Calculated properties

intermetallic LaPtInGa2 [P4/nmm] / HISS+SOC / DOS near E_F (about ±0.2 eV) 0.347 states/eV per atom
L12 Fe3Ge, (311) facet, 4.3 Å thick film / DFT-HSE06 (remark: doubtful: the cells may differ in a second way, such as a distortion that only some of them made, so their differences needn't come from the stated change) / DOS near E_F (about ±0.2 eV) 0.317 states/eV per atom / electron spin polarization in an energy window around E_F -4.57 % / highest spin magnetic moment among all atomic sites 3.158 μ_B
silver copper tin telluride AgCuSnTe3 [P2_1/m], (010) facet, 8.6 Å thick film / DFT-r2SCAN (remark: doubtful) / DOS near E_F (about ±0.2 eV) 0.389 states/eV per atom
intermetallic MgLaPt [P4/nmm], (100) facet, 6.3 Å thick film / DFT-HSE06 / DOS near E_F (about ±0.2 eV) 0.709 states/eV per atom
Ta2Mo3 [R-3m], (0001) surface, 18.5 Å film / DFT-r2SCAN / DOS near E_F (about ±0.2 eV) 0.670 states/eV per atom
tantalum molybdenum nitride TaMoN [P4/nmm] / MS-B86bl / DOS near E_F (about ±0.2 eV) 0.262 states/eV per atom
intermetallic La5AgZn4 [P4/mmm], (110) facet, 5.3 Å thick film / DFT-r2SCAN (remark: doubtful: the cells may differ in a second way, such as a distortion that only some of them made, so their differences needn't come from the stated change) / DOS near E_F (about ±0.2 eV) 1.365 states/eV per atom
intermetallic MgLaCuZn [F-43m], (110) facet, 4.9 Å thick film / DFT-HSE06 / DOS near E_F (about ±0.2 eV) 0.330 states/eV per atom
MoReS3Se [P2/m], freestanding sheet, 3L / rVV10 / DOS near E_F (about ±0.2 eV) 0.518 states/eV per atom
intermetallic Zr4IrGa [I422], (100) facet, 6.6 Å thick film / DFT-r2SCAN / DOS near E_F (about ±0.2 eV) 0.865 states/eV per atom
intermetallic Ca2Zn3 [Immm], (100) facet, 4.4 Å thick film / BLYP (remark: doubtful) / DOS near E_F (about ±0.2 eV) 0.805 states/eV per atom
hafnium titanium telluride HfTi2Te6 [P-31m], freestanding sheet, 1 ML / rVV10 (remark: doubtful) / DOS near E_F (about ±0.2 eV) 0.535 states/eV per atom